DFT results

According to LDA, AgNi [Pmma] (ferromagnetic configuration) (remark: doubtful: it includes the strain energy of another functional's geometry) has a formation energy from the elements of 0.28 eV/atom.
At the MS0 level, BaAu2HfSe4 [I222] (remark: doubtful: it includes the strain energy of another functional's geometry) shows a formation energy from the elements of -1.06 eV/atom.
According to PBEsol, Pd2Ni2Fe7Cu3 [P4mm] has a formation energy from the elements of 0.07 eV/atom.
At the PBEsol level, HgMgTe2 [Aem2] shows a formation energy from the elements of -0.48 eV/atom.
At the MACE-MPA-0 (machine-learned potential) level, Nb3TaCs4N8 [P-4] shows a formation energy from the elements of -0.86 eV/atom.
According to r2SCAN, KInSe [Cmcm] has a formation energy from the elements of -0.98 eV/atom.
According to r2SCAN-L, MoNbTa2Se8 [Pmm2] (remark: doubtful: it includes the strain energy of another functional's geometry) has a formation energy from the elements of -0.85 eV/atom.
According to r2SCAN+rVV10, RuCrBr6 [C2/m] has a formation energy from the elements of -0.83 eV/atom.